First-principles data

[r²SCAN molecular dynamics] initially bare monoclinic HfO2(-111), then modified (O replaced by 2 F: 5.3 per nm²), recoil ejection of HfF from the surface, kick along the outward normal to the group HfF as a whole, which has 3 Hf-O and 4 Hf-F bonds to the surface and whose Hf lies 1.86 Å below the highest atom, 1.31 nm² cell at 0 K, one trajectory after a recoil of 20.54 eV (remark: may be off, as the trajectory didn't conserve energy well): out-of-plane translational kinetic energy of the HfF group at time 13.13 fs = 19.39 eV, out-of-plane translational kinetic energy of the HfF group at time 23.66 fs = 17.32 eV, out-of-plane translational kinetic energy of the HfF group at time 37.04 fs = 13.94 eV, out-of-plane translational kinetic energy of the HfF group at time 51.36 fs = 10.20 eV, out-of-plane translational kinetic energy of the HfF group at time 68.49 fs = 7.00 eV, out-of-plane translational kinetic energy of the HfF group at time 88.5 fs = 5.06 eV
[HSE06] Al on Mo's site in a stack of monoclinic HfO2(010) between Mo(110) electrodes with 5.6 more O per nm², in the electrode's outer plane at interface 1, at a site bonded to 9 Mo + 2 O, 9.4×10¹³ per cm² (remark: one site in one model; a hybrid's energy for a metal is a doubtful reference; not checked against measurements): formation energy at the electrode's Fermi level (against fcc Al and bcc Mo) = -1.28 eV
[r²SCAN with spin–orbit coupling] TaB (space group Cmcm), r2SCAN structure, axes c < a < b: v_F (Fermi-surface average) = 7.14 ×10⁵ m/s
[optB88-vdW//rev-vdW-DF2] surface reaction CH₃N(C)CH₂* + O* ⟶ CH₃N(C)CH* + OH* on the Ru(0001) slab (remark: not checked against measurements): reaction energy for separately adsorbed reactants and products = 0.78 eV
[HSE06] ZnO, complex of a Cu-on-Zn substitution and a Zn vacancy defect, charge +1, spin 2, about C1 symmetry, nucleus: O with 1 Cu at 1.94 Å and 3 Zn at 1.94 to 2.01 Å, 1.94 Å from the atom with the most spin (remark: the ground state is unsure; sensitive to the k-mesh): local p-channel spin population (PAW-sphere projection) = 0.067 electrons
[LAK + Boltzmann transport with a constant mean free path] Zr₂Ni₃Si₄ (space group Cmce), r2SCAN-relaxed structure, a < c < b (remark: the same calculation in r2SCAN missed its lab check; so anisotropic that a polycrystal's value can lie far from the mean): Hall carrier concentration n_H at 295 K (from the magnitude of the mean R_H) = 1.87 ×10²² cm⁻³, Hall-effect mobility at 295 K per nm of carrier mean free path = 1.59 cm²/Vs
[harmonic transition-state theory on rev-vdW-DF2] CHOH* dissociation into CH* and OH* on the Si/Ti-terminated Ti₅Si₃(0001) surface (remark: this method missed its lab check on barriers; the program warned about an electronic state): lg(k_fwd/s⁻¹) at 200 °C = 12.3, lg(k_fwd/s⁻¹) at 300 °C = 12.4, lg(k_fwd/s⁻¹) at 400 °C = 12.6, log10 k_b (s⁻¹ per site, unit coverages) at 300 °C = -9.5
[RPBE + transition-state theory with r²SCAN vibrations] ZrSi₂ (space group Cmcm), Si-rich by 0.2 at.% (remark: the same calculation in r2SCAN missed its lab check on diffusion in compounds; a lower path may exist): activation energy for net-transport (non-tracer) diffusion of Zr along the c axis at 300 °C = 3.81 eV, log10 of the mass-transport (non-tracer) diffusion coefficient of Zr along the c axis in cm²/s at 100 °C = -52.2, log10 of the mass-transport (non-tracer) diffusion coefficient of Zr along the c axis in cm²/s at 300 °C = -34.2, log10 of the mass-transport (non-tracer) diffusion coefficient of Zr along the c axis in cm²/s at 400 °C = -29.3
[r²SCAN+rVV10] wurtzite GaN(0001) film sandwiched between Zr-terminated ZrN(111) electrodes under short-circuit conditions, 8 cation planes thick, rock-salt ZrN strained to fit the film, abrupt single-domain model, at the interface that the polarization points toward (remark: not checked against measurements; the film reconstructed here): height of the first electrode layer above the film's outermost cations = 2.53 Å, corrugation of the electrode plane nearest the film = 0.00 Å, Bader charge summed over the near half of the electrode, per interface area = 8.92 e/nm², average net Bader charge of the outermost N in the film = -1.74 e, maximum height of the film's N atoms above its outermost cation plane = 0.99 Å
[r2SCAN] monoclinic Ga₂O₃, Cr-on-Ga substitution, Ga site in a shell of 4 O, mean radius 1.84 Å, charge states +2 and +1 with net moments of 1 μB and 2 μB respectively, the +1 state being metastable (remark: such barriers missed their lab check, and real ones can be far lower): Marcus-theory energy barrier to electron capture, initial charge +2 = 0.46 eV
[r²SCAN+rVV10] amorphous Ta2O5 with 4.7 OH per nm², reaction [C5H13O2Si]* + Ru(tmm)(CO)3 → [C5H13O2Si]Ru(tmm)(CO)2* + CO (Ru(tmm)(CO)3 = tricarbonyl(trimethylenemethane)ruthenium) at a full inhibitor layer of trimethoxy(propyl)silane (bound by Si(nPr)(OMe)3 + H* → SiC5H13O2* + CH4O; 1.6 per nm²), less one molecule per cell,, 1.27 nm² cell (remark: an unconfirmed saddle; one patch of a glass that a learned potential made; the slab has a lower form): Bader net atomic charge of the reacting O at the saddle point = -1.41 e, Bader net atomic charge of the reacting Ru at the saddle point = 0.89 e, Bader net atomic charge of the reacting C at the saddle point = 1.12 e
[PBEsol] LiRuGa₂ (space group Fm3̄m) (remark: not checked against measurements): Sharvin conductance per unit area through the (001) plane = 0.873 ×10¹⁵ S/m², Sharvin conductance per unit area through the (110) plane = 0.867 ×10¹⁵ S/m², Sharvin conductance per unit area through the (111) plane = 0.861 ×10¹⁵ S/m², average Sharvin conductance per unit area over all plane orientations = 0.870 ×10¹⁵ S/m²
[ωB97M-V//ωB97X-D3(BJ)] gaseous NiH2⁺, rearranged, cation of: nickel dihydride: spin multiplicity of the ground state = 2
[r2SCAN] HfN (space group Fm3̄m), F trapped at a vacancy of N, F adjacent to 6 Hf: q_Bader(F) = -0.94 e, Bader atomic volume of fluorine = 10.4 Å³
[LAK on r²SCAN geometries] non-crystalline InGaZnO₄, Zn atom (bonded to 4 O; 3.52 Å from the defect) at an O vacancy holding one H (charge +1; as H on metal; the missing O was bonded to 1 In, 1 Ga and 1 Zn; nearest metals Ga at 2.0 Å, Zn at 2.0 Å, In at 2.5 Å, Zn at 3.2 Å and In at 3.4 Å) (remark: such values missed their lab check; a learned potential made the glass): ⁶⁷Zn NQCC (C_Q) = 26.6 MHz
[HSE06 on r²SCAN geometries] a-InGaO (In:Ga = 3:1), O atom (bonded to 2 In and 1 Ga; 3.21 Å from the defect) at an O vacancy (charge +2; the missing O was bonded to 2 In and 1 Ga; nearest metals In at 2.1 Å, Ga at 2.4 Å, In at 2.8 Å, In at 3.1 Å and In at 3.5 Å) (remark: such values missed their lab check; a learned potential made the glass; includes a lasting rearrangement of the glass): ¹⁷O quadrupole coupling constant (C_Q) = 6.03 MHz
[scalar-relativistic PBE0] neutral Br atom interacting with a neutral W atom in vacuum, collision: head-on, energy: CM frame, electronic state: lowest found (remark: not checked against measurements; lacks spin-orbit coupling, which matters here): minimum internuclear distance at a collision energy of 1 eV = 1.868 Å, minimum internuclear distance at a collision energy of 3 eV = 1.799 Å, minimum internuclear distance at a collision energy of 10 eV = 1.642 Å, minimum internuclear distance at a collision energy of 30 eV = 1.434 Å, minimum internuclear distance at a collision energy of 100 eV = 1.166 Å
[r²SCAN+rVV10] perovskite-type BaZrO₃, (001) film at +3% biaxial strain, space group Ima2, pseudocubic axes a ≤ b (remark: not checked against measurements; functionals disagree on how polar it is; its symmetry isn't settled): average polar displacement of Zr along a = 0.010 Å, b component of the average Zr polar displacement = 0.010 Å, site-averaged Zr polar displacement δ_c = 0.000 Å
[r²SCAN-D4//ωB97X-D3(BJ)] gaseous Ti(NMe2), name: (dimethylamido)titanium (remark: not checked against measurements; a ground state's spin is unsure; an electronic state is unsure): IE_v = 6.06 eV
[r²SCAN+rVV10] reconstruction of the F-bearing fluorinated (1̄11) facet of m-ZrO₂, with 3.0 O removed per nm² and 2 F put in place of each, 1.33 nm² slab cell (remark: a rebuilt layer, which a real surface needn't reach): E_v of the slab's upper half relative to E_vac = -9.24 eV, conduction band edge of the slab's upper half on the absolute (vacuum) scale = -4.65 eV
[PBEsol on r²SCAN geometries] substitutional Mo on the Ru site in amorphous Ru₄₆W₂₈N₂₆, site average (remark: not checked against measurements; a learned potential made the glass; only 2 sites gave a value; sites were chosen for an easy hop of the host's atom): E_m (hop into adjacent Ru vacancy) = 0.83 eV
[r2SCAN] interstitial H at the coincidence interface of tetragonal MoSi2(110) with Ti-terminated TiN(111), one solute atom per 0.71 nm², matched at 4:9 surface cells, rotated by 0.1°, TiN strained by 0.9% and 0.6% (remark: this method missed its lab check; an idealized interface, with no sites tried inside the TiN; the conductor would break within itself first): solute-induced change in the work of separation per solute atom in the Rice-Wang model, solute on the TiN side after fracture (negative = embrittling) = -1.23 eV, change in interfacial work of separation ΔW_sep per area, solute on the TiN side after fracture = -0.28 J/m2
[rev-vdW-DF2] antiparallel-stacked bilayer PtS₂ (AbC CbA), under +4% biaxial strain, stacking listed bottom to top, anions in uppercase (remark: not checked against measurements; sensitive to the choice of valence shells): relative energy ΔE (reference: AbC AcB stacking) = 133.73 meV per unit cell, distance from the top atomic plane of the lower layer to the bottom atomic plane of the upper layer = 3.627 Å
[r2SCAN] bare, smooth C40-NbSi₂ (101̄0) facet ending in a niobium layer, cut leaving the top layer 0.66 Å over a (Si) layer, smallest surface repeat unit: relaxation of the surface layer spacing d_12 (positive if it expands) = -24.4 %
[r2SCAN] Cl at the Mo Σ3 (112) symmetric tilt GB with [11̄0] tilt axis (bcc), A = 0.73 nm² per solute (remark: not checked against measurements): ΔE_seg,FS from substitutional bulk Mo, minimum-energy site on either fracture surface, negative if bound = -6.65 eV
[HSE06] O vacancy with 2 added H near the a-SiO₂/a-InGaZnO₄ interface (model 2), 1.2 angstroms inside the InGaZnO₄ (amorphous) from interface 1 (remark: one site in one model; the passivant doesn't stay bonded at the defect; this method missed its lab check): Fermi contact coupling of 67Zn at the atom carrying the most spin, charge state +3 = 435.5 MHz
[r²SCAN-D4//ωB97X-D3(BJ)] the gas-phase dissociative ionization e⁻ + SbOBr → SbO + Br⁺ + 2 e⁻ (remark: not checked against measurements): thermodynamic threshold energy at 0 K = 14.79 eV
[DD-RSH-CAM] 3C-SiC, Ga-on-C substitution (remark: a charge may not be stable; this method missed its lab check): transition level ε(3+/2+) measured from the VBM = 0.20 eV, transition level ε(3+/2+) measured down from the CBM = 2.24 eV
[rev-vdW-DF2] isolated chlorine adatom on an unsupported 2H-MoS₂ monolayer (remark: not checked against measurements): E_f(q = 0), Cl₂ gas reference = 0.43 eV
[PBEsol on r²SCAN+rVV10 geometries] bulk wurtzite Al0.86Sc0.14N, ordered alloy with zigzag chains of the rarer cation, stress-free (remark: not checked against measurements): optical permittivity normal to (0001) = 5.12
[harmonic transition-state theory on rev-vdW-DF2] the reaction SiH3* → SiH2* + H* on Si-terminated Mo3Si(110) (remark: this method missed its lab check on barriers): lg(k_fwd/s⁻¹) at 200 °C = 11.9, lg(k_fwd/s⁻¹) at 300 °C = 12.1, lg(k_fwd/s⁻¹) at 400 °C = 12.3
[HSE06 + transition-state theory with r²SCAN prefactors] interstitially incorporated H₂ molecule in amorphous indium-gallium oxide (In:Ga molar ratio of 2:1), averaged over sites bordering voids (remark: a learned potential made the glass; not checked against measurements): common logarithm of the H₂ jump rate over the lowest barrier, per second, 100 °C, charge state 0 = -4.1, common logarithm of the H₂ jump rate over the lowest barrier, per second, 250 °C, charge state 0 = 0.6, common logarithm of the H₂ jump rate over the lowest barrier, per second, 400 °C, charge state 0 = 3.2